First-principles data

Calculations on Pb₄SnSe₃Te₂ (Cm) with PW91 (remark: doubtful: it includes the strain energy of another functional's geometry) yield an energy of formation of -0.48 eV per atom.

Calculations on MgSnSSe (R3m) with revPBE yield an energy of formation of -0.76 eV per atom.